Fe₄B₃(001) surface (C2/c), 3.7 Å film / SevenNet-l3i5 (machine-learned potential) / γ_surf: 3.24 J/m^2